DFT results

gamma-ZnCl$_2$, isolated sheet, 3 monolayers / PBE+D3(BJ) / mean distance to the nearest neighbour: 2.288 Å / height between the outermost atoms: 13.63 Å / mean spacing of the layers: 5.430 Å
Cu$_2$Al$_3$, thin (0001)-oriented layer, ~10 Å thick, outermost Al replaced by Sn / DFT (PBEsol) / mean distance to the nearest neighbour: 2.515 Å / height between the outermost atoms: 9.189 Å / distance from a replaced site to the nearest atom of the rest of the film: 2.749 Å
Zn$_2$Al$_3$(001) slab (Immm), 7.1 Å thin film / DFT (PBEsol) / mean distance to the nearest neighbour: 2.736 Å / distance between the film's outermost nuclei: 5.454 Å / shortest distance between two atoms: 2.727 Å
Sb$_6$STe$_8$ (C2/m), isolated sheet, 1 ML / PBE+D3(BJ) / mean distance to the nearest neighbour: 2.981 Å / height between the outermost atoms: 7.365 Å / lattice constant a: 4.196 Å / lattice constant b: 21.83 Å
PbSnO$_2$(110) slab (Imma), 5.9 Å thin film / DFT (PBE) / mean distance to the nearest neighbour: 2.185 Å / distance between the film's outermost nuclei: 4.198 Å / shortest distance between two atoms: 2.144 Å
TlPb, thin (11-20)-oriented layer, thickness ≈ 10 Å, indexed as {110} in the underlying cubic cell, Cd substituted for the outermost Pb / DFT-LDA / mean distance to the nearest neighbour: 3.160 Å / height between the outermost atoms: 8.170 Å / distance from a replaced site to the nearest atom of the rest of the film: 3.069 Å
Co$_2$NiSi$_6$(10-10) slab (P-3m1), 6.5 Å thin film / DFT-LDA / mean distance to the nearest neighbour: 2.255 Å / distance between the film's outermost nuclei: 5.287 Å / shortest distance between two atoms: 2.240 Å
PbBi(001) slab (Fm-3m), 9.6 Å thin film / DFT (PBEsol) / mean distance to the nearest neighbour: 3.154 Å / distance between the film's outermost nuclei: 6.509 Å / shortest distance between two atoms: 3.100 Å